Calculated properties

formula; symmetry; case; functional; remark; result
Sc₂Nb₂AuAg intermetallic; Cm, monoclinic; -; PET-OMat-S (machine-learned potential); -; "shear modulus (Hill average) 33.97 GPa; Young's modulus (Hill average) 91.79 GPa"
hafnium tungsten oxide (HfWO₄); P4/mmm, tetragonal; (101) surface, d_slab = 5.7 Å; PBE; doubtful: it includes the strain energy of another functional's geometry; surface energy 0.95 J/m2